First-principles data

* cubic Rb$_2$HfI$_6$, hydrogen interstitial: r2SCAN+rVV10, against HSE06's band edges defect's donor level, below the conduction-band bottom 1.35 eV, defect's acceptor level, above the valence-band top 1.61 eV, defect's deepest level, from the nearer band edge 1.35 eV
* Zn$_3$AsI$_3$ (Cmc2$_1$): DFT (r2SCAN) volume 31.2 Å³/atom
* Li$_2$ZrCl$_6$ (R$\bar{3}$): r2SCAN+rVV10 volume 22.3 Å³/atom
* CaRh2B2 (Fddd): DFT (r2SCAN) calculated band gap 0.00 eV
* AgScTiS$_4$ (Imma): r2SCAN+rVV10 volume 20.4 Å³/atom
* Cu(111), 300 °C, 100 Pa: VASP (RPBE) (remark: counted from water less hydrogen) energy of adsorbed O 1.02 eV
* Cu$_3$PaTe$_4$ (P$\bar{4}$3m): r2SCAN+rVV10 net moment 0.00 μB/atom
* ThAu$_2$ (11$\bar{2}$1) surface (P6/mmm): r2SCAN+rVV10 surface energy 1.64 J/m2
* AcP (Fm$\bar{3}$m): r2SCAN+rVV10 density 6.88 g/cm³, energy above competing phases -246 meV/atom, cohesive energy 5.44 eV/atom
* Pt2Mo-type MoNi2 (Immm), (031) surface, no spin: DFT (r2SCAN) surface energy 2.75 J/m2
* Si: silicon with 1 B and 1 P added, and 4 Si removed, structure 3b3748: our DFT code (PBEsol) energy from the start -0.31 eV
* ErPt$_2$Si$_2$ (103) surface (I4/mmm): DFT (r2SCAN) work function 4.46 eV